{"compound": "Cs2KNpF6", "space_group": "R-3m", "method": "r2SCAN+U", "site moments (Np) [μB]": 3.42}
{"compound": "Zr-Rh-Pd compound ZrRh2Pd", "space_group": "P4/mmm, No. 123", "method": "r2SCAN", "mean Bader basin volume (Zr) [Å³]": 12.0, "mean Bader basin volume (Rh) [Å³]": 16.7, "mean Bader basin volume (Pd) [Å³]": 16.3}
{"compound": "Ba2MnGaS5", "space_group": "Cmc21", "method": "r2SCAN+rVV10", "field gradient Vzz (Mn) [×10²¹ V/m²]": 2.71, "field gradient's asymmetry (Mn)": 0.77, "quadrupole coupling size (Mn) [MHz]": 21.6, "highest NQR line (Mn) [MHz]": 5.93, "field gradient Vzz (Ga) [×10²¹ V/m²]": -5.07, "field gradient's asymmetry (Ga)": 0.17}
{"compound": "PuBr2 (plutonium bromide)", "space_group": "P-3m1, No. 164", "method": "r2SCAN+rVV10", "unscreened plasma energy of free electrons [eV]": 0.57, "least unscreened plasma energy over polarisations [eV]": 0.38, "lowest plasmon [eV]": 12.23, "sunlight absorbed by an opaque piece [%]": 73, "daylight through a 10 nm film [%]": 87, "width of hyperbolic range [eV]": 0.00}
{"compound": "Ca-La-Mg-Ir compound CaLaMg4Ir2", "space_group": "Amm2, No. 38", "method": "r2SCAN", "elastic constant (C44) [GPa]": 29.8, "elastic constant (C55) [GPa]": 25.4, "elastic constant (C66) [GPa]": 46.4}
{"compound": "La-Zn-In compound La3ZnIn2", "space_group": "P4/mmm, No. 123", "method": "r2SCAN", "absorption of a small sphere in water (400 to 700 nm) [μm²/μm³]": 17, "absorption of a small sphere in water (700 to 1350 nm) [μm²/μm³]": 4.4}
{"compound": "H2Te2S4", "space_group": "P1, No. 1", "method": "r2SCAN+rVV10", "formation energy [eV per atom]": 0.00}
{"compound": "CsCaMnBr5 (cesium calcium manganese bromide)", "space_group": "C2/c, No. 15", "method": "r2SCAN+U+rVV10", "electron density of states mass [m_e]": 1.1, "effective density of conduction states at 300 K [per cm³]": 3e+19, "distance to the next conduction band of its spin [eV]": 0.05, "hole mass [m_e]": 6.8, "hole density of states mass [m_e]": 7.2, "effective density of valence states at 300 K [per cm³]": 4.8e+20}